Computed values

rev-vdW-DF2 gives a bilayer of α-In2Se3-type In2S3 (fourfold side down) on α-In2Se3-type In2S3 (fourfold side up) sliding from AcBbA BcCaB to AcBbA CaAbC stacking (at +4% biaxial strain, sites lettered from the bottom, anions in capitals) (remark: the same calculation in r2SCAN+rVV10 missed its lab check) a width of a shear domain wall in the Frenkel–Kontorova model of 2.85 nm.